According to rev-vdW-DF2, H2O adsorbed on Ru(0001) precovered with 1.9 (Cp) per nm² (1.59 nm² cell) has a shortest bond from adsorbate O to surface Ru of 2.38 Å and a longest O-H bond length within the adsorbate of 0.99 Å.